First-principles data

According to r²SCAN+SOC, ZnCuIr4Sn4 [C2/m] has an electronic density of states near the Fermi level (within about 0.4 eV) of 0.447 states/eV per atom.